[r2SCAN] amorphous In-Ga-O with In:Ga = 1:1, O atom (bonded to 4 In at 2.10 to 2.32 Å), undefected host, quenched structure no. 4 (remark: such values missed their lab check; a learned potential made the glass; the sign means little, as η is near 1): ¹⁷O quadrupolar coupling constant C_Q = -1.41 MHz, EFG asymmetry parameter η = 0.91
[HSE06] N-Ga3 dangling bond near the polar Al₀.₂₅Ga₀.₇₅N/SiO₂ interfaces, 1.1 Å deep in Al₀.₂₅Ga₀.₇₅N, interface 2, N-face (000-1) Al₀.₂₅Ga₀.₇₅N/SiO₂ (remark: one site in one model; this method failed its lab check on Si and SiC): ε_vert(0→-1) − E_VBM(Al₀.₂₅Ga₀.₇₅N) = 2.82 eV, E_relax after vertical transition (0 → -1) = 0.83 eV, ε_vert(-1→0) − E_VBM(Al₀.₂₅Ga₀.₇₅N) = 1.17 eV, E_relax after vertical transition (-1 → 0) = 0.82 eV, total mass-weighted displacement, 0/-1 = 3.5 amu^½ Å
[r2SCAN+rVV10//rev-vdW-DF2] surface reaction SiCl₃OC(CH₃)(CHC(CH₃)(O))(ads) → acac(ads) + SiCl₃(ads) on MnP-type RhSi(011) with Si termination (lattice parameters b < a < c), acac: acetylacetonate (remark: the same calculation in rev-vdW-DF2 missed its lab check; a lower, chelated state may have been missed): activation energy (Ea) relative to the adsorbed reactant state = 1.73 eV
[r2SCAN] substitutional nitrogen impurity (N_O) in an amorphous oxide of In and Zn in the atomic ratio 1:1, charge state -1, nitride ion, bond lengths N–Zn 2.02 Å and N–In 2.10, 2.14 and 2.17 Å (remark: a learned potential made the glass): highest local vibrational mode frequency of the defect (harmonic, frozen host) = 643 cm^-1, net atomic charge of that N from Bader analysis = -1.51 e
[TASK] Si₀.₇₅Ge₀.₂₅(001)/SiO₂ interface with Si₀.₇₅Ge₀.₂₅ pseudomorphically strained to Si, Si dangling bond (backed by two Si and one Ge, a model of the Pb1 centre) near the interface, Si₀.₇₅Ge₀.₂₅ side of interface 1, d = 1.0 Å (remark: one site in one model; the same calculation in HSE06 failed its lab check on Si and SiC): energy of the 0/-1 transition level relative to the valence-band edge of Si₀.₇₅Ge₀.₂₅ = 0.63 eV
[rev-vdW-DF2//r2SCAN+rVV10] hydroxylated monoclinic ZrO2(-111), with 4.5 bridging OH per nm², reaction OH* + CF3COOH → O2CCF3* + H2O (surface group's replacement), 1.33 nm² cell (remark: not checked against measurements): energy of reaction from isolated reactants to isolated products, at the best site identified = -1.18 eV
[LDA] monoclinic (P21/c) HfO2 with Al on 12.5% of the cation sites and compensating vacancies on 3.12% of the O sites, with the dopants clustered on neighbouring sites, unstrained Hf₂₈Al₄O₆₂ supercell (remark: not checked against measurements): minimum pseudocubic lattice parameter = 5.022 Å, intermediate axis length of the pseudocubic unit cell = 5.080 Å, longest pseudocubic axis = 5.195 Å
[PBEsol on rescaled r2SCAN geometries] TiAlN2 (space group I41/amd), F trapped at a vacancy of N (remark: not checked against measurements): log10 of the vacancy concentration per host atom required to trap 50% of the F at 100 °C = -74.9, log10 of the vacancy concentration per host atom required to trap 50% of the F at 400 °C = -41.6, log10 of the vacancy concentration per host atom required to trap 50% of the F at 800 °C = -26.2
[RPBE-D3//r2SCAN+rVV10] MeSH adsorbed on amorphous SiO2 with 4.1 F per nm², adsorbed as the whole molecule, 0.69 per square nanometre (remark: not checked against measurements; one small patch, and a learned potential made the glass; the surface is metastable, as it has a lower form): energy of adsorption, negative when adsorption is favorable = -0.36 eV
[r2SCAN+rVV10//rev-vdW-DF2] SiClF₃ on Si-terminated Mo₃Si(110) (remark: the same calculation in rev-vdW-DF2 missed its lab check on binding energies): harmonic-oscillator adsorption free energy at 10 Pa, 200 °C = 0.83 eV, harmonic-oscillator adsorption free energy at 10 Pa, 300 °C = 1.05 eV, harmonic-oscillator adsorption free energy at 10 Pa, 400 °C = 1.28 eV
[r2SCAN] amorphous In-Zn-O with In:Zn = 2:1, O atom (bonded to 4 In; 3.52 Å from the defect) at interstitial H (charge -1; as a hydroxyl; nearest metals In at 2.3 Å, Zn at 2.3 Å, In at 2.4 Å, In at 2.5 Å and In at 2.9 Å) (remark: such values missed their lab check; a learned potential made the glass; it may ionize in a larger cell; metals trap two of the electrons, and in HSE06 such forms are almost never as stable as charge +1; includes a lasting rearrangement of the glass): ¹⁷O quadrupolar coupling constant C_Q = -3.21 MHz, EFG asymmetry parameter η = 0.82
[optB88-vdW//rev-vdW-DF2] Ni(CH₂CHCH₂)(CH₂CHCH) adsorbed on the Al/Ni-terminated NiAl(110) surface (remark: the same calculation in rev-vdW-DF2 missed its lab check): energy of formation from Ni(s), CH₄(g) and H₂(g) = 6.21 eV